Calculated properties

orthorhombic BCNa (Cmce)
functional: HSE06
theoretical energy gap: 1.16 eV

monoclinic AlGaLaO6Sm (Pc)
functional: r2SCAN
mean atomic volume: 11.1 Å³ per atom

tetragonal Ge5KNi10 (P4/m)
functional: r2SCAN
remark: the magnetic order is undecided
maximum local magnetic moment: 0.11 Bohr magnetons
magnetisation μ0M: 0.03 T
Fermi-level spin polarization magnitude: 57 %
energy of the lowest non-ferromagnetic order relative to the ferromagnetic state: 2 meV per magnetic atom

monoclinic F7NbXe (P21/c)
functional: DD-RSH-CAM with spin-orbit coupling
theoretical energy gap: 7.85 eV

hexagonal O13Si3SrY4 (P63)
functional: r2SCAN
mean atomic volume: 12.5 Å³ per atom

triclinic AgAtMn12Se12 (P1)
functional: HSE06
mass density: 4.62 g/cm^3
ΔE vs. competing phases: 31 meV atom⁻¹

hexagonal Fe3ScSi2 (11-20) (P6/mmm)
functional: r2SCAN
work function: 3.99 eV

K2Sc3Zr6O6N6 (Cm), (001) surface
functional: the study of adsorption in HSE06 (starting from r2SCAN's structures)
E_ads of H2O (HSE06): -0.88 eV

cubic O6RbW2 (Fd-3m)
functional: r2SCAN
mass density: 6.67 g/cm^3
ΔE vs. competing phases: 44 meV atom⁻¹
E_coh per atom: 6.06 eV atom⁻¹
DOS(EF): 0.51 per eV per atom

trigonal Li2Ni31O32 (P-3m1)
functional: r2SCAN+U
mass density: 6.60 g/cm^3
ΔE vs. competing phases: 2 meV atom⁻¹

triclinic AuCa2Cu6O24Pt7 (P-1)
functional: HSE06
maximum local magnetic moment: 0.73 Bohr magnetons
magnetisation μ0M: 0.00 T

BeTe (P42/mnm)
functional: r2SCAN+rVV10
enthalpy of formation: -0.38 eV atom⁻¹